Hf2Co12Si7 in P-6, neutral Co vacancy (9-fold site), 42-atom cell, from the pure elements | PBEsol (remark: doubtful) | defect formation energy 2.10 eV
In6NP3As2 in Cm, neutral N-on-P antisite (site 2 of 3), 36-atom cell, from the pure elements | r²SCAN | defect formation energy 1.42 eV
Ca2PtAu in #38, neutral calcium-on-gold antisite (Ca(Au)), 24-atom supercell, elemental reference states | GAM (remark: doubtful: it includes the strain energy of another functional's geometry) | defect formation energy 2.52 eV
In3AlN2P2 in #156, neutral vacancy on the phosphorus sublattice (V(P)) (next to 3 Al and 1 In), 32-atom supercell, elemental reference states | PBEsol | defect formation energy 3.19 eV
Ba2SrV2O8 in #166, neutral vacancy on the vanadium sublattice (v(V)), 26-atom supercell, elemental reference states | PBEsol (remark: doubtful: the cell's symmetry or starting geometry may have kept it from a lower structure) | defect formation energy 13.00 eV
Cd2HgZnS4 in #1, neutral vacancy on the mercury sublattice (V(Hg)), 32-atom supercell, elemental reference states | PBEsol (remark: doubtful) | defect formation energy 2.91 eV
CaPt3B in #162, neutral vacancy on the calcium sublattice (V(Ca)) (14-fold site), 30-atom supercell, elemental reference states | r²SCAN | defect formation energy 1.31 eV
TiMo3S6Se2 in #25, neutral vacancy on the sulfur sublattice (V(S)) (next to 2 Mo and 1 Ti), 24-atom supercell, elemental reference states | PET-OMAD-S (machine-learned potential) (remark: doubtful: it includes the strain energy of another functional's geometry) | defect formation energy 2.76 eV
UPdIn in #157, neutral indium-on-palladium antisite (In(Pd)) (next to 6 In and 3 U), 27-atom supercell, elemental reference states | HSE06 (remark: doubtful: it includes the strain energy of another functional's geometry) | defect formation energy 1.67 eV
Ca2InBi5 in I4/mmm, neutral In-on-Bi antisite (next to 8 Bi and 4 Ca), 32-atom cell, from the pure elements | r²SCAN+SOC (remark: doubtful) | defect formation energy -0.43 eV
GaAlBN3 in #9, neutral boron-on-aluminum antisite (B(Al)), 36-atom supercell, elemental reference states | LDA (remark: doubtful: it includes the strain energy of another functional's geometry) | defect formation energy 1.63 eV
PtNi5Ga2 in #139, neutral vacancy on the nickel sublattice (V(Ni)) (next to 4 Ga, 6 Ni and 2 Pt), 32-atom supercell, elemental reference states | MACE-MPA-0 (machine-learned potential) | defect formation energy 1.11 eV